Compound; Symmetry; Case; Method; Remark; Result
Fe2 Pd7; P-31m; -; DFT (r2SCAN); -; "volumetric mass density 10.91 g/cm3; decomposition energy (negative if stable) 43 meV per atom; crystal binding energy relative to isolated atoms 4.34 eV atom⁻¹; N(EF) 0.64 per eV per atom"
Pt3 Sn1 (211) surface; I4/mmm; -; DFT (r2SCAN); -; E_vac − EF 4.80 eV
Fe1 Mo1 Ti2; Fm-3m; -; DFT (r2SCAN); -; "modulus of elasticity in shear 44 GPa; elastic modulus 119 GPa"
B2 Ba1 Cd1 Pt4; I-42m; -; DFT-PBEsol; -; "volumetric mass density 10.87 g/cm3; decomposition energy (negative if stable) 66 meV per atom; N(EF) 0.16 per eV per atom"
Y2Rh2Si; C2/c; (111) surface; DFT (r2SCAN); -; surface energy per unit area 1.48 J/m²
Al1 K1 O1 S1 (010) surface; Cmce; -; DFT (r2SCAN); -; surface energy per unit area 0.12 J/m²
Bi12 Ir1 O28 Re1 Ta2 (110) surface; P1; -; DFT (r2SCAN); perhaps lowered by a distortion; surface energy per unit area 0.58 J/m²
F21 H16 In2 K1 Mg1 N4 Zn6; P1; -; derived from HSE06, and from the study of self-trapping (r2SCAN, with the carrier's self-interaction removed), with any spin-orbit correction; -; theoretical energy gap, corrected for any spin-orbit coupling, minus the depth of the self-trapped hole (STH) state measured from the VBM 1.59 eV
Co5 Ge1 (312) surface; Cmme; -; DFT (r2SCAN); -; E_vac − EF 4.73 eV
C1 Cd1 N2; R-3m; Cl interstitial; the study of a defect (r2SCAN, against HSE06's band edges, with one trapped carrier's self-interaction removed); -; "defect formation energy at mid-gap under the most favorable growth conditions 3.61 eV; mid-gap formation enthalpy ΔHf of the Cl interstitial (Δμ_Cl = 0 relative to the element) 1.54 eV"
Be5 Se1 Te4; I-4; Sb substitutional on Te; the study of a defect (r2SCAN, against HSE06's band edges); -; defect formation energy at mid-gap under the most favorable growth conditions 0.51 eV
Cu1 Mn1 Pt2; P4/mmm; -; DFT (r2SCAN); -; net magnetization 0.00 Bohr magnetons per atom
Mg2SnI6; P-31m; (2-1-12) surface; r2SCAN+rVV10; -; surface energy per unit area 0.19 J/m²
Al3 Ge2 K6 Li1 O12 (011) surface; P1; -; DFT (r2SCAN); -; surface energy per unit area 0.87 J/m²
O16 Sn3 V4; C2/m; -; DFT (r2SCAN); -; mean atomic volume 13.5 A^3/atom
N1 O1 Zr3 (10-11) surface; R-3; -; DFT (r2SCAN); -; E_vac − EF 2.81 eV
C3 Ga1 N1 Si3; Amm2; -; DFT (r2SCAN); -; "volumetric mass density 4.03 g/cm3; decomposition energy (negative if stable) 62 meV per atom; crystal binding energy relative to isolated atoms 5.94 eV atom⁻¹"
Cu12 Ga3 Ni1; Im-3m; -; r2SCAN-L; -; ΔEf -0.05 eV atom⁻¹
Hg7 Te1; P-4m2; -; r2SCAN+rVV10; -; net magnetization 0.00 Bohr magnetons per atom
Al3 As5 In2; Pmn2_1; -; r2SCAN+rVV10; -; bulk modulus K 70 GPa
Hf5 P10 Pa2 U2; P-1; -; DFT (r2SCAN); -; "volumetric mass density 9.04 g/cm3; decomposition energy (negative if stable) 35 meV per atom; crystal binding energy relative to isolated atoms 6.07 eV atom⁻¹; N(EF) 0.45 per eV per atom"
LaCoAl; Pnma; (101) surface; DFT (r2SCAN); -; surface energy per unit area 0.87 J/m²
Al2 Se2 Te1; Cc; -; r2SCAN+rVV10; -; mean atomic volume 26.9 A^3/atom
B2 Mo1 Re1; I4_1md; -; DFT (r2SCAN); -; net magnetization 0.00 Bohr magnetons per atom